Calculated properties

Within hybrid DFT (HSE06), tetragonal NaAlSiO4 (space group I-4) is found to have an electron effective mass of 0.49 m_e.
Within hybrid DFT (HSE06), tetragonal KAuSe (space group P4/nmm) is found to have an electron effective mass of 0.13 m_e.
Within PBEsol+D3(BJ), cubic Ge3Cl8 (space group F-43c) (pressurized to 4 GPa) is found to have an electron effective mass of 1.40 m_e.
triclinic Ga2SnSi3O11 (space group P1) was studied in rev-vdW-DF2, where its electron effective mass equals 0.58 m_e.
Within DFT (LDA), CsRhS2 (space group R-3m) is found to have an electron effective mass of 0.35 m_e.
Within hybrid DFT (HSE06), hexagonal lead(IV) sulfide (space group P6_3mc) is found to have an electron effective mass of 0.31 m_e.
CdZn4Se4Te (space group R3m) was studied in DFT (r2SCAN) (remark: doubtful: the gap is so narrow that the bands may be inverted), where its electron effective mass equals 0.09 m_e.
C12H12N2Te2 (space group P-1) was studied in GLLB-SC, where its electron effective mass equals 1.33 m_e.
triclinic Na3Cu3As2Se2S6 (space group P1) (constrained to the Na3Cu3P2Se2S6 lattice) was studied in HLE16 (remark: doubtful), where its electron effective mass equals 0.80 m_e.
Within r²SCAN+D3(BJ), carbon dioxide-III (uniaxially strained by +1.2% along [100]) is found to have an electron effective mass of 0.71 m_e.
trigonal ZrSnPtS6 (space group P3m1) ((0001) biaxial strain, ε = +0.5%) was studied in DFT (LDA), where its electron effective mass equals 0.55 m_e.
Within hybrid DFT (HSE06), monoclinic Mg4ZnSeTe4 (space group Cm) ((001) biaxial strain, ε = +0.75%) is found to have an electron effective mass of 0.18 m_e.
A sheet of As5P (+3% biaxial strain in its plane) was studied in DFT (LDA) (remark: doubtful: the gap is so narrow that the bands may be inverted), where its electron effective mass equals 0.07 m_e.
chalcopyrite-type CuPN2 ((100) biaxial strain, ε = +0.8%) was studied in hybrid DFT (HSE06), where its electron effective mass equals 0.38 m_e.
Within DFT-PBEsol, trigonal SrZrTeO6 (space group P312) (pressurized to 6 GPa) is found to have an electron effective mass of 0.54 m_e.
Within DFT-PBEsol, tetragonal Ag2MnSiSe4 (space group I-4) is found to have an electron effective mass of 0.19 m_e.
Within rev-vdW-DF2, monoclinic thionyl chloride (space group P2_1/c) (remark: doubtful) is found to have an electron effective mass of 3.48 m_e.
trigonal ScCuP2Se6 (space group P-31c) was studied in r²SCAN+D3(BJ), where its electron effective mass equals 1.28 m_e.
monoclinic bismuth dioxide (space group C2/c) was studied in DFT (r2SCAN), where its electron effective mass equals 0.69 m_e.
Within HSE06+D3(BJ), As2Sb2Se3Te3 (space group P2/m) (remark: doubtful) is found to have an electron effective mass of 0.12 m_e.
Within r²SCAN+D3(BJ), monoclinic KTaI6 (space group C2/m) is found to have an electron effective mass of 0.81 m_e.
Within HSE12s, orthorhombic Mg3HgS3Se (space group Amm2) (constrained to the Cd3HgS3Se lattice) is found to have an electron effective mass of 0.21 m_e.
tetragonal Ba2Ca2SbBiSe (space group I4mm) was studied in DFT-PBEsol, where its electron effective mass equals 0.18 m_e.
BaNa2HfSe4 (space group I-42m) was studied in DFT (LDA), where its electron effective mass equals 1.74 m_e.
Within DFT-PBEsol, CsKCuBrCl6 (space group P4/nmm) is found to have an electron effective mass of 0.23 m_e.
Within vdW-DF-C09, tetragonal BaCaMo2O8 (space group I-4) is found to have an electron effective mass of 2.21 m_e.
Within DFT (r2SCAN), monoclinic LaY2Al3O9 (space group Cm) is found to have an electron effective mass of 1.11 m_e.
orthorhombic Cd2Pb3S3Se2 (space group Imm2) was studied in DFT-PBEsol, where its electron effective mass equals 0.70 m_e.
wurtz-stannite MgCu2SiS4 ((001) biaxial strain, ε = -0.5%) was studied in DFT-PBEsol, where its electron effective mass equals 0.23 m_e.
Within GLLB-SC, CaF2 (space group Fm-3m) (+3% biaxial strain in the (110) plane) is found to have an electron effective mass of 0.62 m_e.
Pb2AgCuS2F2 (space group P-4m2) was studied in DFT-PBEsol, where its electron effective mass equals 0.80 m_e.
monoclinic CaTl2I4 (space group C2/m) was studied in HSEsol, where its electron effective mass equals 0.41 m_e.